Calculated properties

| formula | method | remark | energy of dissociation at 0 K [eV] |
|---|---|---|---|
| gas-phase dissociation MoO2HCl⁺ (rearranged) → MoO2H⁺ (rearranged) + Cl | ωB97M-V//ωB97X-D3(BJ) | not checked against measurements; unsure, as CCSD(T) disagrees | 3.48 |
| cleavage of free WHCl2⁺ into WHCl and Cl with the charge retained on the Cl fragment | ωB97M-V//ωB97X-D3(BJ) | not checked against measurements | 9.35 |
| dissociation of CoBr⁺ into Co and Br⁺ in the gas phase | ωB97M-V//ωB97X-D3(BJ) | not checked against measurements; the double hybrid and the other functionals disagree; includes a large, rough spin-orbit shift | 6.64 |
| the gas-phase dissociation SiCl2(AsH3)⁺ → SiCl(AsH3) + Cl⁺ | ωB97M-V//ωB97X-D3(BJ) | not checked against measurements | 9.31 |